DFT results

Mn2FeAl [Imm2, no. 44], (112) face by r²SCAN => surface formation energy 1.93 J/m^2
arsenic(III) chloride [P2_12_12_1, no. 19], (012) face by r2SCAN+rVV10 => surface formation energy 0.11 J/m^2
cubic boron arsenide, (211) face by r²SCAN (remark: may be polar) => surface formation energy 1.91 J/m^2
monoclinic AlNbO4 [C2/m], (40-1) surface by r²SCAN => surface formation energy 0.90 J/m^2
Ga2Ti7O6 [C2/m], (111) surface by r²SCAN => surface formation energy 1.44 J/m^2
La2Ni4AlSi3 [P4mm, no. 99], (102) face, NM calculation by r²SCAN => surface formation energy 1.35 J/m^2
8H-silicon carbide, (21-30) face by r²SCAN => surface formation energy 3.40 J/m^2 [observed: SiC (phase not stated): mean surface energy 2.8 J/m² (ceramic)]
BiRu2O6 [P-31m], (10-12) surface by r²SCAN => surface formation energy 0.90 J/m^2